First-principles data

| Formula | Space group | Functional | Density of states at the Fermi level [per eV per atom] |
|---|---|---|---|
| Ca₂NiRh₄As₃ | No. 115 | r2SCAN meta-GGA | 0.51 |
| Sr₃Zn₁₁ | No. 71 | r2SCAN meta-GGA | 0.37 |
| Rh₃Ga₄ | No. 166 | r2SCAN meta-GGA | 0.45 |
| MoPt₂ | No. 139 | r2SCAN meta-GGA | 0.65 |